Crystal & Space group & Method & Result \\
\hline
C8H24Cl2CuN4O8 & P-1, no. 2 & r2SCAN+rVV10 & hole effective mass mh* at 16° to the [011] axis 11 m_e \\
AgSH & Aem2, no. 39 & r2SCAN+rVV10 & mh* (∥ b) 0.36 m_e; hole effective mass along [001] 0.53 m_e; a-axis hole mass mh,a 1.2 m_e \\
CrSbP2O8 & P21/m, no. 11 & r2SCAN+U & mh* (∥ b) 2.2 m_e; hole effective mass at 15° from the c axis 5.1 m_e; m* of holes at 15° from the normal to (100) 30 m_e \\
OsN5H12OCl3 & I4mm, no. 107 & r2SCAN+rVV10 & valence-band hole effective mass within the ab plane 7.6 m_e; hole effective mass along [001] 14 m_e \\
Y2SiAt2 & R-3m, no. 166 & r2SCAN+rVV10 & valence-band hole effective mass within the ab plane 0.51 m_e; hole effective mass along [001] 4.9 m_e \\
VNb4MgO12 & P1, no. 1 & r2SCAN+U & hole effective mass mh* at 2° to the [101] axis 9.9 m_e; hole effective mass mh* at 19° to the [10−1] axis 20 m_e \\
Bi2YTlO6 & R3, no. 146 & r2SCAN & valence-band hole effective mass within the ab plane 4.9 m_e; hole effective mass along [001] 6.9 m_e \\
SnHoRbBr6 & P312, no. 149 & r2SCAN+rVV10 & valence-band hole effective mass within the ab plane 5.0 m_e; hole effective mass along [001] 5.3 m_e \\
CeNaClF4 & C2/m, no. 12 & r2SCAN & hole effective mass along [001] 0.78 m_e \\
FeCoF4 & P21/c, no. 14 & r2SCAN+U & m*h (∥ [101]) 36 m_e \\
MnCe2RaS5 & I4/mcm, no. 140 & r2SCAN & valence-band hole effective mass within the ab plane 23 m_e \\
CrPuO6H2 & P-1, no. 2 & r2SCAN & hole effective mass mh* at 8° to the [1−11] axis 0.82 m_e; hole effective mass mh* at 11° to the [1−1−1] axis 1.9 m_e; hole effective mass mh* at 10° to the [11−1] axis 2.0 m_e \\
OsYb2NaO6 & Pmn21, no. 31 & r2SCAN & a-axis hole mass mh,a 3.5 m_e; hole effective mass along [001] 4.5 m_e; mh* (∥ b) 4.8 m_e \\
FeYO3 & R-3c, no. 167 & r2SCAN+U & valence-band hole effective mass within the ab plane 1.2 m_e; hole effective mass along [001] 1.1 m_e \\
AuPO4 & C2/c, no. 15 & r2SCAN & hole effective mass at 36° from the c axis 1.3 m_e; m* of holes at 36° from the normal to (100) 3.3 m_e; mh* (∥ b) 16 m_e \\
BaMg2OsH8 & P42/mmc & r2SCAN & valence-band hole effective mass within the ab plane 3.1 m_e; hole effective mass along [001] 3.6 m_e \\